Calculated properties

Task: estimate the MACE-MPA-0 (machine-learned potential) result for a nitrogen substitutional on oxygen (site 3 of 4) in SrLaTi2O6 [Pmn21, #31] (1 in 24).
Answer: ΔE_sub 2.89 eV

Q: What does r²SCAN+D3(BJ) give for the (010) facet of Ag2HgGeS3Te [Cm, #8] (4.0 Å film)?
A: The surface energy is 0.50 J/m^2.

Q: What does r2SCAN give for ordered CsKTe0.5Se0.5 [Imma, #74]?
A: The transverse acoustic velocity v_T in polycrystalline form is 1.236 km s⁻¹ and the Debye temperature from elastic constants is 116.9 K.

Task: estimate the LDA result for a germanium substitutional on carbon (next to 2 Ta and 4 Ti) in TaTi3C4 [Pm-3m, #221] (1 in 16).
Answer: DOS near E_F (about ±0.4 eV) 0.289 states/eV per atom

Task: estimate the SOGGA result for the (001) facet of RuP3 [P-1, #2] (3.6 Å film) (remark: doubtful: it includes the strain energy of another functional's geometry).
Answer: surface energy 1.61 J/m^2

Q: What does PET-MAD-S 1.6+D3(BJ) (machine-learned potential) give for ordered Sr0.2Ca0.8S [C2/m, #12]?
A: The heat of formation is -2.57 eV/atom.

Q: What does SCAN give for a lead substitutional on barium (8-fold site) in Ba2Sc2O5 [P4/mmm, #123] (1 in 8)?
A: The calculated widest DOS gap near the Fermi level E_F is 2.164 eV and the calculated E_LUMO − E_HOMO is 2.164 eV.

Task: estimate the r2SCAN result for the (101) facet of Ca3Al2O6 [I4/mmm, #139] (3.6 Å film).
Answer: electron affinity 1.92 eV

Task: estimate the PBEsol result for Mn3Pd4In [I4/mmm].
Answer: DOS near E_F (about ±0.4 eV) 0.410 states/eV per atom and highest spin magnetic moment among all atomic sites 3.905 μ_B

Task: estimate the optB88-vdW result for the (110) facet of V2In [I4/mmm, #139] (8.9 Å film).
Answer: DOS near E_F (about ±0.2 eV) 1.115 states/eV per atom

Task: estimate the rev-vdW-DF2 result for an isolated sheet of 2H-CdI2 (4 layers).
Answer: electron affinity 4.19 eV

Task: estimate the LDA result for CsKSnF6 [P3m1, #156] (remark: doubtful).
Answer: directionally averaged hole effective mass (harmonic mean) 2.138 mₑ